Calculated properties

gaseous Ni(allyl)(hfac), name: (allyl)(hexafluoroacetylacetonato)nickel
functional: ωB97X-D3(BJ)
central atom–ligand distance d(Ni–C): 1.986 Å
central atom–ligand distance d(Ni–O): 1.900 Å
O–Ni–O valence angle: 95 degrees
smallest O-Ni-allyl angle: 132 degrees
largest O-Ni-allyl angle: 133 degrees